| Formula | Space group | Theory | Result |
|---|---|---|---|
| FeVTe$_{3}$ | P2$_{1}$/m | r2SCAN+rVV10 | area-normalized exfoliation energy 21.0 meV/Å^2 |
| SnSb$_{2}$Te$_{4}$ | R$\bar{3}$m | r2SCAN+rVV10 | area-normalized exfoliation energy 19.8 meV/Å^2; E$_{exf}$ (no vdW term) 4.7 meV/Å^2 |